First-principles data

compound, space group, system, theory, result
NbPdSi, "Pnma, no. 62", "(010) slab, 3.7 Å slab", r2SCAN+D3(BJ)-ATM, theoretical band gap E_g 0.00 eV
MnCoGe, "P63/mmc, no. 194", "(10-10) slab, 7.0 Å slab", HSE06 hybrid DFT, D(E) averaged from about 0.2 eV below to about 0.2 eV above E_F 0.422 states/eV per atom; spin polarisation in the vicinity of the Fermi level -12.09 %; highest spin moment of any atom 3.831 Bohr magnetons
Mg4Pd3Au, "R-3m, no. 166", "(11-20) slab, 11.2 Å slab", DFT (PBEsol), E_vac − E_F 4.16 eV
Rh2ZnGe, "Fm-3m, no. 225", "(110) slab, 6.3 Å slab", HSE06 hybrid DFT, theoretical band gap E_g 0.00 eV